Task: estimate the r2SCAN result for a (0001)-oriented ZrCu3 surface (P63/mmc, #194) (4.2 Å slab).
Answer: work function φ 4.1 eV

Task: estimate the PBEsol result for Rb2LiAlH6 (Fm-3m, #225).
Answer: atomic volume 13 Å³ per atom